Task: estimate the MGGAC result for Ag3AlGa2S6 (P31m, no. 157).
Answer: mean electron effective mass 0.42 m_e

Q: What does DFT-PBEsol give for chalcopyrite CuBS2 (-0.5% [110] uniaxial strain)?
A: The volume is 13.7 Å³/atom.

Q: What does MACE-MPA-0+D3(BJ) (machine-learned potential) give for Y2SeSCl2 (Pmm2, no. 25)?
A: The highest zone-centre vibration of the computed cell is 275.4 cm⁻¹ and the energy of mixing from YSCl and YSeCl in the Pmmn structure is 10.87 meV/atom.

Q: What does TASK give for InAl2P3 (Imm2, no. 44) ((001) biaxial strain, ε = +1.2%)?
A: The calculated smallest direct gap is 2.583 eV.

Q: What does optPBE-vdW give for In4PAsSb2 (Pmm2, no. 25)?
A: The volume is 32.5 Å³/atom.

Task: estimate the DFT (r2SCAN) result for BeZnGe2P2As2 (P1, no. 1).
Answer: volume 19.8 Å³/atom

Task: estimate the DFT-PBEsol result for SrCa2SSe2 (Immm, no. 71) ((001) biaxial strain, ε = -3.6%).
Answer: energy relative to the unstrained cell 24.11 meV/atom and mean in-plane stress, positive in tension -4.405 GPa

Q: What does DFT (r2SCAN) give for ZnCdGe2As4 (I-4, no. 82)?
A: The volume is 23.9 Å³/atom.

Q: What does r2SCANh give for copper aluminum diselenide (P42/m, no. 84) (+2.25% (001) biaxial strain, out-of-plane dimension fixed)?
A: The calculated smallest direct gap is 3.927 eV, the energy relative to the unstrained cell is 1.231 meV/atom and the mean in-plane stress, positive in tension is 0.451 GPa.
Experiment gives unstrained CuAlSe2 (chalcopyrite, I-42d) a band gap of 2.7 eV (direct).

Q: What does HSE06+D3(BJ) give for LaY3O4Br2I2 (I4mm, no. 107)?
A: The formation energy is -3.23 eV/atom.

Q: What does HSE03+SOC give for BaLa (P-3m1, no. 164)?
A: The bulk modulus is 15 GPa.

Task: estimate the PET-OMAD-S (machine-learned potential) result for CaCuBN (P4/nmm).
Answer: lowest optical phonon at the zone centre (negative if imaginary) 128.6 cm⁻¹